DFT results

compound, space group, experiment, theory, remark, result
La5Ni2Sn, Fmmm, -, r2SCAN, -, density 6.87 g/cm³; energy above competing phases 82 meV/atom; cohesive energy 4.39 eV/atom; states at Fermi level 0.79 per eV per atom
Al1 F6 K1 Rb2, I4/m, "Al1 F6 K1 Rb2 (elpasolite, Fm-3m): density 3.554 g/cm³ (single crystal, 293 K, X-ray density, single-crystal X-ray diffraction)", PBE, -, density 3.39 g/cm³; cohesive energy 4.44 eV/atom
Mo9P, Amm2, -, PBE, -, density 9.54 g/cm³; energy above competing phases 60 meV/atom; cohesive energy 6.11 eV/atom; states at Fermi level 0.65 per eV per atom
Au2 Cs1 Sb1, P6222, -, HSE06, -, volume 47 Å³/atom
Cr1 Li1 O8 V6, P2/m, -, r²SCAN+U, -, formation energy -2.2 eV/atom
Rb2TiBr4F2, I4/mmm, -, HSE06, -, computed least direct gap 2.75 eV
Cu2 In1 Se4 Tl1, I-42m, -, r2SCAN, -, density 6.29 g/cm³; energy above competing phases 15 meV/atom; cohesive energy 3.22 eV/atom; states at Fermi level 0.03 per eV per atom
Al1 B4 Y1, Pbam, -, r2SCAN, -, formation energy -0.5 eV/atom
brannerite cadmium metavanadate, -, -, HSE06, -, computed least direct gap 3.68 eV
Chevrel phase CaMo6S8, -, -, r2SCAN, -, formation energy -1.0 eV/atom
Ho2SeS2, C2, -, HSE06, 4f levels left out, computed band gap 3.1 eV
Cu1 Ga2 Li7, Imma, -, PBE, -, computed band gap 0.0 eV
Ca2 Cs1 F6 K1, P4/mmm, -, r²SCAN0, -, computed least direct gap 10.21 eV; density 3.44 g/cm³; energy above competing phases 17 meV/atom
Li7 S2 Sb1, Immm, -, PBE, -, volume 17 Å³/atom
Mn4 P2 U1, P42/mnm, -, PBE, -, density 9.36 g/cm³; energy above competing phases -26 meV/atom; cohesive energy 4.72 eV/atom; states at Fermi level 1.39 per eV per atom
Al2 P3 Rb1 Zn1, P42/mmc, -, HSE06, -, computed band gap 1.1 eV